DFT results

compound & symmetry & system & functional & remark & result \\
\hline
wurtzite gallium mononitride & - & (Sc_Ga–S_N) defect complex, charge +1, C3v symmetry, atom: the defect's S, with 3 Ga and 1 Sc as neighbours & r²SCAN & - & single-atom spring constant k_max along the stiffest direction with all other atoms clamped 15.9 eV/Å²; on-site IFC (intermediate axis, other atoms fixed) 15.7 eV/Å²; minimum principal value of the onsite force-constant tensor Φii (all other atoms clamped) 14.9 eV/Å² \\
4H-carborundum & - & (S_C–O_C) defect complex, 4H polytype, charge 0, C1 symmetry, atom: the defect's O, with 2 Si as neighbours & r²SCAN & the structure may be metastable in r2SCAN & single-atom spring constant k_max along the stiffest direction with all other atoms clamped 47.3 eV/Å²; on-site IFC (intermediate axis, other atoms fixed) 9.72 eV/Å²; minimum principal value of the onsite force-constant tensor Φii (all other atoms clamped) 4.29 eV/Å² \\
diamond-cubic Ge & Fd-3m & Ga on Ge's site next to interstitial F, at the measured lattice, charge 0, C1 but nearly Cs symmetry, atom: the defect's F, with 1 Ge and 1 Ga as neighbours & r²SCAN & - & single-atom spring constant k_max along the stiffest direction with all other atoms clamped 19.5 eV/Å²; on-site IFC (intermediate axis, other atoms fixed) 2.84 eV/Å²; minimum principal value of the onsite force-constant tensor Φii (all other atoms clamped) 0.61 eV/Å² \\
ZrSiO4 & I41/amd & Al on Si's site next to interstitial H, charge 0, C1 symmetry, atom: the defect's H, with 1 O and 1 Zr as neighbours & r²SCAN & - & single-atom spring constant k_max along the stiffest direction with all other atoms clamped 39.9 eV/Å²; on-site IFC (intermediate axis, other atoms fixed) 4.68 eV/Å²; minimum principal value of the onsite force-constant tensor Φii (all other atoms clamped) 2.00 eV/Å²; EZP(H) − EZP(D) in the harmonic approximation 91 meV \\